{"formula": "amorphous SiO₂ with an OH coverage of 4.1 nm⁻²", "case": "etch step (*O)2Si(OH)2 + HCl(g) → (*O)SiCl(OH)2 + *OH (HCl breaking the Si-O back bond), starting geometry around one Si atom: Si-O bonds of 1.60, 1.63, 1.64 and 1.64 Å, in a cell of 1.45 nm²", "xc": "rev-vdW-DF2//r²SCAN+rVV10", "remark": "not checked against measurements; one patch of a glass that a learned potential made; one site of one small amorphous model; the surface is metastable, as it has a lower form", "ΔE_ads before reaction (negative if bound) [eV]": -0.30, "ΔE from the separated reactants to the product [eV]": -0.01, "minimum ΔE_rxn over the sites sampled (separated reactants → product) [eV]": -0.13}
{"formula": "H-passivated Si(110)", "case": "reaction SiHCl(g) + H* → SiH2Cl* (insertion in a surface bond) at a surface Si atom, surface supercell of 1.25 nm²", "xc": "ωB97M-V//r²SCAN+rVV10", "remark": "not checked against measurements", "adsorption energy of the reactant before it reacts (negative values mean binding) [eV]": -0.55, "ΔE_rxn from the separated reactants to the product [eV]": -2.20}